First-principles data

Calculations on cubic CuBr(110) grown on cubic GaP(110) with r2SCAN+rVV10 yield a W_sep of 1.15 J m⁻², a shortest film–substrate distance of 2.16 angstrom and a dipole-induced potential shift at the interface of -0.143 eV.
With r2SCAN+rVV10, we obtain for Pnma NdRhO3(100) on I-42d ZnGeAs2(110) a W_sep of 1.82 J m⁻², a shortest film–substrate distance of 1.83 angstrom and a dipole-induced potential shift at the interface of -0.276 eV.
With r2SCAN+rVV10, we obtain for L12 HfIr3(110) grown on perovskite GdScO3(100) (remark: this method failed a lab check: work of separation) a W_sep of 2.34 J m⁻².
Calculations on fcc Rh(100) grown on orthorhombic Ta3N5(110) with r2SCAN+rVV10 (remark: this method failed a lab check: work of separation) yield a W_sep of 2.52 J m⁻².
With r2SCAN+rVV10, we obtain for Fm-3m Rh(100) on P2/c GdTaO4(001) (remark: this method failed a lab check: work of separation) a W_sep of 1.61 J m⁻².
With r2SCAN+rVV10, we obtain for I-42d ZnSnP2(110) on F-43m BeTe(110) a W_sep of 1.53 J m⁻², a shortest film–substrate distance of 2.12 angstrom and a dipole-induced potential shift at the interface of 0.117 eV.
With r2SCAN+rVV10, we obtain for orthorhombic RuAs2(010) grown on trigonal Mg3Nb6O11(0001) a W_sep of 1.25 J m⁻², a shortest film–substrate distance of 2.73 angstrom and a dipole-induced potential shift at the interface of 1.73 eV.
With r2SCAN+rVV10, we obtain for F-43m GaP(110) on I-42d CuAlS2(110) a W_sep of 1.69 J m⁻², a shortest film–substrate distance of 2.21 angstrom and a dipole-induced potential shift at the interface of -0.115 eV.
Calculations on cubic HfN(100) grown on trigonal Ag2BaS2(0001) with r2SCAN+rVV10 (remark: this method failed a lab check: work of separation) yield a W_sep of 1.06 J m⁻².
With r2SCAN+rVV10, we obtain for tetragonal HfH2(101) grown on hexagonal ZnO(11-20) (remark: this method failed a lab check: work of separation) a W_sep of 1.87 J m⁻².
Calculations on fluorite-type CaF2(110) covered by Al(001) with r2SCAN+rVV10 (remark: this method failed a lab check: a work of adhesion's change between two substrates) yield a W_sep of 0.460 J m⁻², an effective work of adhesion min(W_sep, 2γ_metal) of 0.463 J m⁻² and a θc of 128 degrees.
Calculations on B2 TiRe(100) grown on h-YInO3(10-10) with r2SCAN+rVV10 (remark: this method failed a lab check: work of separation) yield a W_sep of 2.57 J m⁻².
Calculations on orthorhombic InS(010) grown on rhombohedral Sr2NI(0001), coincidence cell 2 with r2SCAN+rVV10 yield a W_sep of 0.485 J m⁻², a shortest film–substrate distance of 2.96 angstrom and a dipole-induced potential shift at the interface of -0.0591 eV.
Calculations on fcc Cu(111) grown on hexagonal Co(0001) with r2SCAN+rVV10 yield a W_sep of 4.10 J m⁻², a shortest film–substrate distance of 2.53 angstrom and a contact potential difference Φ(film) − Φ(substrate) of -0.0524 eV.
With r2SCAN+rVV10, we obtain for Im-3m Cr(100) on P63/mmc YCuO2(11-20) (remark: this method failed a lab check: work of separation) a W_sep of 1.82 J m⁻².
With r2SCAN+rVV10, we obtain for hexagonal NbN(10-10) grown on tetragonal NbTe4(110), coincidence cell 2 a W_sep of 0.309 J m⁻², a shortest film–substrate distance of 3.14 angstrom and a contact potential difference Φ(film) − Φ(substrate) of 1.47 eV.
Calculations on hexagonal WN(10-12) grown on tetragonal BaWO4(001) with r2SCAN+rVV10 (remark: this method failed a lab check: work of separation) yield a W_sep of 2.13 J m⁻².
With r2SCAN+rVV10, we obtain for tetragonal InGaP2(100) [zincblende (110)] grown on tetragonal BaTiO3(110) a W_sep of 1.20 J m⁻², a shortest film–substrate distance of 1.97 angstrom and a dipole-induced potential shift at the interface of 2.02 eV.
With r2SCAN+rVV10, we obtain for zircon-type ZrSiO4(110) grown on γ-Li3PO4(100) a W_sep of 0.491 J m⁻², a shortest film–substrate distance of 2.00 angstrom and a dipole-induced potential shift at the interface of 1.21 eV.
With r2SCAN+rVV10, we obtain for cubic ScPtSb(110) grown on monoclinic Cu2SiS3(010) a W_sep of 1.08 J m⁻², a shortest film–substrate distance of 2.38 angstrom and a dipole-induced potential shift at the interface of -1.01 eV.
Calculations on bcc Nb(100) grown on cubic TiN(100) with r2SCAN+rVV10 yield a W_sep of 2.74 J m⁻², a shortest film–substrate distance of 2.21 angstrom and a contact potential difference Φ(film) − Φ(substrate) of 0.727 eV.
With r2SCAN+rVV10, we obtain for fcc Pd(111) grown on cubic Fe(110) a W_sep of 5.02 J m⁻², a shortest film–substrate distance of 2.34 angstrom and a contact potential difference Φ(film) − Φ(substrate) of 0.232 eV.
Calculations on tetragonal InGaP2(100) [zincblende (110)] grown on cubic SiGe(110) with r2SCAN+rVV10 yield a W_sep of 2.54 J m⁻², a shortest film–substrate distance of 2.26 angstrom and a dipole-induced potential shift at the interface of -0.0457 eV.
With r2SCAN+rVV10, we obtain for hexagonal ScTe(10-13) grown on FeB-type ZrGe(001), coincidence cell 2 a W_sep of 1.66 J m⁻², a shortest film–substrate distance of 2.67 angstrom and a contact potential difference Φ(film) − Φ(substrate) of -0.441 eV.